Computed values

R-3m Bi2Te3(0001) on F-43m BeTe(110) / r2SCAN+rVV10 with HSE06 band edges / VBM of Bi2Te3 relative to BeTe 0.06 eV / CBM of Bi2Te3 relative to BeTe -2.24 eV
cubic CeO2(111)/rhombohedral Bi2Te3(0001) interface / r2SCAN+rVV10 with HSE06 band edges / VBM of CeO2 relative to Bi2Te3 -1.98 eV / CBM of CeO2 relative to Bi2Te3 1.41 eV